DFT results

At the r2SCAN level, Sc_Al in rhombohedral perovskite LAO shows a Bader charge on Sc for defect charge state q = 0 of 2.04 e. According to r2SCAN+rVV10, a top Sc atom (originally bonded to 5 F) carrying 2 N2H4 on ScF3(100) at its fivefold site (1.62 nm² cell) (remark: a state may be metastable; includes a rearrangement of the surface) has a Bader charge of the Sc atom of 2.25 e, a Σq_Bader over the ligands of 0.23 e, an outward shift of the Sc atom of 0.14 Å, a minimum bond length of the Sc atom to the surface of 2.01 Å and a number of remaining Sc–surface bonds of 5.